Calculated properties

Formula	Space group	System	Functional	Result
orthorhombic TiHf<sub>2</sub>Se<sub>6</sub>	Immm	-	DFT (PBE)	E<sub>f</sub> -0.9 eV/atom
orthorhombic FeSe	Cmme	-	HSE06 hybrid DFT	largest local spin magnetic moment μ<sub>spin</sub> 3.172 μ_B
monoclinic MoWTe<sub>4</sub>	P2<sub>1</sub>/m	+0.8% (001) biaxial strain	PBE+D3(BJ)	maximum first-shell bond length around molybdenum 2.896 angstrom; relative change in the (001) interplanar spacing -0.807 %
cubic ZrHfSr<sub>2</sub>O<sub>6</sub>	Fm-3m	at 3 GPa	HSE06@PBE	calculated direct gap E<sub>g</sub>,dir 5.406 eV
hexagonal SnSrSe<sub>3</sub>	P6<sub>3</sub>/mmc	-	MACE-MPA-0 (machine-learned potential)	atomic volume 29 A^3/atom
YScIn2N4	Pmm2	-	DFT (PBE)	atomic volume 13 A^3/atom
monoclinic TaMn<sub>3</sub>Li<sub>2</sub>O<sub>8</sub>	C2/m	-	DFT (PBE)	E<sub>f</sub> -2.1 eV/atom
cubic Sc<sub>3</sub>HfN<sub>4</sub>	Pm-3m	-	RPBE	calculated E<sub>gap</sub> 0.0 eV